rhombohedral RbCu4P3 [R-3m]; MACE-MPA-0 (machine-learned potential); shear modulus (Hill average): 27.62 GPa; Young's modulus (Hill average): 71.69 GPa; elastic constant C11: 102.2 GPa; elastic constant C12: 47.68 GPa; elastic constant C13: 33.00 GPa; elastic constant C33: 101.2 GPa
tetragonal SrCo2As2 [I4/mmm]; hybrid DFT (HSE06) (remark: doubtful: it relaxed to a cell whose proportions differ from the given one's by over 8%; without LO-TO splitting); top optical phonon: 258 cm-1